Task: estimate the r2SCANh, of the electrons alone, at long wavelengths result for GaSiO3 [I4_1/a, tetragonal].
Answer: index of refraction 1.638 and birefringence 0.015

Q: What does HSE06, on the structure from r2SCAN+U, of the electrons alone, at long wavelengths give for BaMn2O4 [Pbcm, orthorhombic]?
A: The index of refraction is 2.141 and the birefringence is 0.184.

Q: What does r2SCAN, of the electrons alone, at long wavelengths give for La3InTe6 [Pnnm]?
A: The index of refraction is 3.382 and the birefringence is 0.210.

Q: What does r2SCANh, of the electrons alone, at long wavelengths give for Hf2TiO6 [Pbcn, orthorhombic]?
A: The index of refraction is 2.180 and the birefringence is 0.091.